r2SCAN+rVV10 gives KSrSbS<sub>4</sub> (P2<sub>1</sub>/m, no. 11) a number of 3p electrons per potassium atom in filled states of 6.0, a centre of gravity of the occupied K 3p states with respect to the top of the valence band of -12.79 eV, a number of 5s electrons per antimony atom in filled states of 1.3, a centre of gravity of the occupied Sb 5s states with respect to the top of the valence band of -10.50 eV, a number of 5p electrons per antimony atom in filled states of 2.6 and a number of 3p electrons per sulfur atom in filled states of 4.9.